## ZnHgGeTe₄ (C2, monoclinic)
r²SCAN results
atomic volume: 32.1 Å³/atom

## ZrO2 (P42/nmc), Cd substituting for Zr, 1 in 16
mTASK results
net μ_spin per cell: 2 μ_B
largest local magnetic moment (spin contribution): 0.250 μ_B

## intermetallic Ta₂Pd (Fmmm, orthorhombic)
MS0 results
density of electronic states g(E) within roughly 0.2 eV on either side of the Fermi level: 0.763 states/eV per atom
⟨v_F⟩: 4.617 10⁵ m/s

## Zr₂PtSi₂Ge, (100) surface slab, thickness: approx. 8 Å, indexing: ordered cell, substitution: Ta for outermost Ge
HSE12 results
work function φ: 4.15 eV

## yttrium zinc selenide (Y₆ZnSe₅) (C2/m, monoclinic), (010) facet, 12.1 Å slab
r2SCAN+SOC results
remark: doubtful: it includes the strain energy of another functional's geometry
surface energy: 0.92 J/m^2

## Ni₅GeAs₂ (Immm, orthorhombic), (001) facet, 16.8 Å slab
PBEsol results
work function φ: 4.95 eV

## Y₂Mo₂O₇ pyrochlore, Sr atom occupying an Y lattice site, on 1 of 8 sublattice sites
HSE06 results
energy of substitution: 1.37 eV

## Ir4CuAl5 (P4/mmm), (110) surface, 4.2 Å film
rev-vdW-DF2 results
work function φ: 5.25 eV